Simulation summary

Task: estimate the r²SCAN+rVV10 result for BiCe2I2 [R-3m].
Answer: N(EF) including spin-orbit coupling 0.83 per eV per atom

Task: estimate the r²SCAN result for Ta8N [P42/mnm].
Answer: N(EF) including spin-orbit coupling 0.73 per eV per atom and SOC-corrected cohesive energy 7.56 eV/atom

Q: What does r²SCAN give for RuIr6Zn [P4/mmm]?
A: The N(EF) including spin-orbit coupling is 0.73 per eV per atom and the SOC-corrected cohesive energy is 5.80 eV/atom.

Task: estimate the r²SCAN result for Ba2CuAuO4 [P4/mmm].
Answer: N(EF) including spin-orbit coupling 0.45 per eV per atom

Q: What does r²SCAN+rVV10 give for AuIrBa4I2 [P2/m]?
A: The N(EF) including spin-orbit coupling is 0.73 per eV per atom.

Q: What does r²SCAN give for Au7Ag [Fm-3m]?
A: The N(EF) including spin-orbit coupling is 0.26 per eV per atom.

Task: estimate the r²SCAN+rVV10 result for La4Sb2PS [P2/m].
Answer: N(EF) including spin-orbit coupling 0.30 per eV per atom

Q: What does r²SCAN give for Au3CaGe [I4mm]?
A: The N(EF) including spin-orbit coupling is 0.36 per eV per atom.

Task: estimate the r²SCAN result for PtPd2Mg [P4/mmm].
Answer: N(EF) including spin-orbit coupling 0.97 per eV per atom

Q: What does r²SCAN give for Sn2RhMgSr [P4/nmm]?
A: The N(EF) including spin-orbit coupling is 0.43 per eV per atom.

Task: estimate the r²SCAN result for ZrAu2Zn [Fm-3m].
Answer: N(EF) including spin-orbit coupling 0.40 per eV per atom

Task: estimate the r²SCAN result for Ga4Pt3MnSr2 [P-4m2].
Answer: N(EF) including spin-orbit coupling 0.52 per eV per atom

Q: What does r²SCAN+rVV10 give for Ba4SbI3 [P2/c]?
A: The N(EF) including spin-orbit coupling is 0.49 per eV per atom.

Task: estimate the r²SCAN+rVV10 result for In7GaBi4 [C2/m].
Answer: N(EF) including spin-orbit coupling 0.45 per eV per atom

Q: What does r²SCAN give for ZnAuCuTi [F-43m]?
A: The N(EF) including spin-orbit coupling is 0.45 per eV per atom.

Q: What does r²SCAN give for Au5ZrMg4 [P4/mmm]?
A: The N(EF) including spin-orbit coupling is 0.34 per eV per atom.

Task: estimate the r²SCAN result for Mg14AgSn [P4/mmm].
Answer: N(EF) including spin-orbit coupling 0.39 per eV per atom

Q: What does r²SCAN give for ZnAu2IrSc4 [R-3m]?
A: The N(EF) including spin-orbit coupling is 0.63 per eV per atom.

Q: What does r²SCAN give for YbPdSn [P-62m]?
A: The N(EF) including spin-orbit coupling is 2.15 per eV per atom.

Task: estimate the r²SCAN result for WCaB3 [P21/m].
Answer: N(EF) including spin-orbit coupling 0.24 per eV per atom and SOC-corrected cohesive energy 6.05 eV/atom

Q: What does r²SCAN give for Al2Ir2Mn2VTa [P-4m2]?
A: The N(EF) including spin-orbit coupling is 0.04 per eV per atom and the SOC-corrected cohesive energy is 5.41 eV/atom.

Task: estimate the r²SCAN result for Sc4AsTeSe2 [P2/m].
Answer: N(EF) including spin-orbit coupling 0.50 per eV per atom

Q: What does r²SCAN+rVV10 give for RhY4Te2S [P2/m]?
A: The N(EF) including spin-orbit coupling is 0.55 per eV per atom.

Task: estimate the r²SCAN result for CaPdGaSn [R3m].
Answer: N(EF) including spin-orbit coupling 0.36 per eV per atom

Task: estimate the r²SCAN result for Ir5NiSc2B2 [P4/mbm].
Answer: N(EF) including spin-orbit coupling 0.30 per eV per atom and SOC-corrected cohesive energy 6.43 eV/atom

Q: What does r²SCAN give for ZrSc3C2Te2 [P3m1]?
A: The N(EF) including spin-orbit coupling is 0.47 per eV per atom.

Task: estimate the r²SCAN result for HfMg2Sc4 [Cmmm].
Answer: N(EF) including spin-orbit coupling 0.85 per eV per atom and SOC-corrected cohesive energy 3.56 eV/atom

Q: What does r²SCAN+rVV10 give for Cd4NaSbP2 [R-3m]?
A: The N(EF) including spin-orbit coupling is 0.014 per eV per atom.

Q: What does r²SCAN+rVV10 give for La2AuSb4 [P-4m2]?
A: The N(EF) including spin-orbit coupling is 0.43 per eV per atom.

Q: What does r²SCAN+rVV10 give for AmCdBi2 [I4/mmm]?
A: The N(EF) including spin-orbit coupling is 0.44 per eV per atom.

Task: estimate the r²SCAN+rVV10 result for ZrAu3Te4 [P-43m].
Answer: N(EF) including spin-orbit coupling 0.48 per eV per atom

Q: What does r²SCAN give for Sc5Co4Sn [P4/mmm]?
A: The N(EF) including spin-orbit coupling is 0.32 per eV per atom.